DFT results

Q: What does optB88-vdW give for Ru6PbGe [P-6m2]?
A: The total magnetic moment per atom is 0.04 Bohr magnetons per atom.

Task: estimate the AM05 result for Fe$_3$Co$_4$Pt [Cmmm] (under uniaxial strain of -1.2% in the [001] direction).
Answer: total magnetic moment per atom 1.88 Bohr magnetons per atom

Q: What does r²SCAN give for MnFe$_2$Pd$_4$Pt$_5$ [Pmm2] (uniaxially strained by +2% along [010], zero transverse strain)?
A: The total magnetic moment per atom is 1.17 Bohr magnetons per atom.

Q: What does GGA-PBE give for TaWCo6 [P-6m2] (remark: doubtful)?
A: The total magnetic moment per atom is 0.23 Bohr magnetons per atom.

Task: estimate the GGA-PBE result for L10 NiPt.
Answer: total magnetic moment per atom 0.52 Bohr magnetons per atom
Experimentally, NiPt (disordered, Fm-3m) has a saturation moment per atom of 0.25 μB (disordered, vibrating sample magnetometer).

Task: estimate the PBE+U result for Bi$_2$FeAlO$_6$ [P4/mmm] (under 12 GPa) (remark: doubtful).
Answer: total magnetic moment per atom 0.49 Bohr magnetons per atom

Q: What does GGA-PBEsol give for CoGe [R$\bar{3}$m]?
A: The total magnetic moment per atom is 0.08 Bohr magnetons per atom.

Task: estimate the GGA-PBE result for Ce$_2$SbO$_2$ [I4/mmm] (keeping the Ce$_2$BiO$_2$ lattice).
Answer: total magnetic moment per atom 0.20 Bohr magnetons per atom

Task: estimate the GGA-PBE result for V$_2$RuFe [P4/mmm] ((100)-plane biaxial strain: -0.8%).
Answer: total magnetic moment per atom 0.31 Bohr magnetons per atom

Task: estimate the GGA-PBE result for ZrFeSi$_2$ [Immm].
Answer: total magnetic moment per atom 0.03 Bohr magnetons per atom

Task: estimate the HSE03 result for CaMnTe2 [C2/m] (-2.25% uniaxial strain along [010]).
Answer: total magnetic moment per atom 0.00 Bohr magnetons per atom

Q: What does GGA-PBEsol give for Li$_2$MnF$_5$ [C2/c] (under uniaxial strain of +1% in the [010] direction) (remark: not the ground state)?
A: The total magnetic moment per atom is 0.50 Bohr magnetons per atom.

Task: estimate the r²SCAN result for GdRuNiSi2 [I-4m2] (+0.75% uniaxial strain along [001]).
Answer: total magnetic moment per atom 1.45 Bohr magnetons per atom

Task: estimate the GGA-PBEsol result for CaCu5-type YCo$_5$.
Answer: total magnetic moment per atom 1.18 Bohr magnetons per atom
Experimentally, it has a saturation moment per atom of 1.39 μB (CaCu5 type, 4.2 K).

Q: What does GGA-PBEsol give for Zr$_2$Mo$_5$CrN$_8$ [P2/m] ((001)-plane biaxial strain: +2.4%) (remark: doubtful)?
A: The total magnetic moment per atom is 0.06 Bohr magnetons per atom.

Q: What does GGA-PBEsol give for CrPd$_3$Co$_2$O$_6$ [C2/m] ((001)-plane biaxial strain: +0.75%)?
A: The total magnetic moment per atom is 0.25 Bohr magnetons per atom.